1. W2Ru5Ir (I4/mmm), Pt substituting for Ir, 1 in 4: HSE electronic density of states near the Fermi level (within about 0.4 eV) 0.582 states/eV per atom
2. hafnium germanate (I41/amd), (110) surface, 11.8 Å thick: optB86b-vdW IP 7.96 eV
3. La2CuGa4Al3 (P-4m2), neutral vacant aluminum site (Va_{Al}) (5-fold site), 30-atom simulation cell: HISS (remark: doubtful: the average over energy may be far from the value at the Fermi level itself, and can even change the other way) electronic density of states near the Fermi level (within about 0.4 eV) 0.230 states/eV per atom
4. AgAlSiO4 (I-4), substitutional gallium on the silicon site (Ga_{Si}), 1 out of 5: GGA-PBEsol total spin moment per cell 1 Bohr magnetons, max. atomic spin moment m_s 0.116 Bohr magnetons
5. VB3 (R-3m), (11-20) surface, 4.4 Å thick: r²SCAN average nearest-neighbour interatomic distance 1.808 Å, film thickness (nucleus to nucleus) 3.016 Å, closest atom–atom distance 1.641 Å
6. Ti4Ge2AlPb (P2/m): r²SCAN volume 18.9 Å^3/atom
7. Mg4Au2Sn (R-3m), substitutional lead on the tin site (Pb_{Sn}), 1 out of 4: r²SCAN electronic density of states near the Fermi level (within about 0.4 eV) 0.312 states/eV per atom
8. ordered Hf0.5Ti2.5VN2 (Pm), substitutional molybdenum on the vanadium site (Mo_{V}) (site 1 of 2), 16.7% Mo doping: HSE electronic density of states near the Fermi level (within about 0.4 eV) 0.351 states/eV per atom
9. ScZrGe (P4/nmm), (001) surface, 22.5 Å thick: HSE electronic density of states near the Fermi level (within about 0.2 eV) 0.388 states/eV per atom
10. IrBiTe (P213), (001) surface, 6.5 Å thick: TASK computed bandgap 0.56 eV
11. Ta2WTiC4 (I-4m2), (100) surface, 6.6 Å thick: GGA-PBEsol surface energy γ 1.77 J/m^2
12. Cd8SSe7 (P3m1), neutral Se vacancy (site 1 of 7), 48-atom cell: HSE computed widest band gap in the vicinity of the Fermi level 1.721 eV, computed energy of the lowest unoccupied state relative to the highest occupied state 1.721 eV